{"formula": "AgHf2N", "sg": "P6_3/mmc, no. 194", "xc": "r2SCAN+SOC", "density of states within about 0.4 eV of the Fermi level [states/eV per atom]": 0.429}
{"formula": "InMg2Rh3", "sg": "P4/mmm, no. 123", "xc": "HSE12", "density of states within about 0.4 eV of the Fermi level [states/eV per atom]": 0.300}
{"formula": "Zr6CN2", "sg": "P-31m, no. 162", "xc": "WC", "density of states within about 0.4 eV of the Fermi level [states/eV per atom]": 0.839}
{"formula": "CdMgTeSe", "sg": "Cm, no. 8", "case": "4/4 superlattice", "xc": "AM05", "density of states within about 0.4 eV of the Fermi level [states/eV per atom]": 0.169}
{"formula": "ZrCo2SiGe", "sg": "Cmmm, no. 65", "case": "1/1 superlattice", "xc": "GGA-PBEsol", "density of states within about 0.4 eV of the Fermi level [states/eV per atom]": 0.647}
{"formula": "oP10-chromium tetraboride", "xc": "DFT-LDA", "density of states within about 0.4 eV of the Fermi level [states/eV per atom]": 0.126}
{"formula": "Hf3Ti3Te4Se2", "sg": "R32", "case": "1 + 1 superlattice", "xc": "WC", "density of states within about 0.4 eV of the Fermi level [states/eV per atom]": 0.353}
{"formula": "Pb2GaTlKCs", "sg": "Pmm2, no. 25", "case": "1/1 superlattice", "xc": "GGA-PBEsol", "density of states within about 0.4 eV of the Fermi level [states/eV per atom]": 0.340}
{"formula": "PdIr2CoGe4", "sg": "Pm, no. 6", "xc": "v2-sregTM", "density of states within about 0.4 eV of the Fermi level [states/eV per atom]": 0.382}
{"formula": "AgCd4", "sg": "I4/m, no. 87", "xc": "rSCAN", "density of states within about 0.4 eV of the Fermi level [states/eV per atom]": 0.328}
{"formula": "Ru3V", "sg": "Pm-3m, no. 221", "xc": "AM05", "density of states within about 0.4 eV of the Fermi level [states/eV per atom]": 1.155}
{"formula": "post-perovskite calcium iridate", "xc": "HSEsol", "density of states within about 0.4 eV of the Fermi level [states/eV per atom]": 0.130, "largest spin moment on one atom [μB]": 0.539}
{"formula": "GaAlIn2Zr2Ta2", "sg": "P4mm, no. 99", "case": "1/1 superlattice", "xc": "HSE", "density of states within about 0.4 eV of the Fermi level [states/eV per atom]": 0.381, "shear modulus (Hill average) [GPa]": 63.39, "Young's modulus (Hill average) [GPa]": 163.2, "elastic constant C11 [GPa]": 251.4, "elastic constant C12 [GPa]": 55.16, "elastic constant C13 [GPa]": 82.01}
{"formula": "CdZnCr2Hf4", "sg": "Pmmm, no. 47", "case": "2/2 superlattice", "xc": "r2SCAN+rVV10", "density of states within about 0.4 eV of the Fermi level [states/eV per atom]": 0.954}
{"formula": "ScInTe2", "sg": "P-3m1", "case": "3 + 3 superlattice", "xc": "GGA-PBEsol", "density of states within about 0.4 eV of the Fermi level [states/eV per atom]": 0.444}
{"formula": "1T-tantalum(IV) sulfide", "xc": "HSE06+D3(BJ)", "density of states within about 0.4 eV of the Fermi level [states/eV per atom]": 0.363}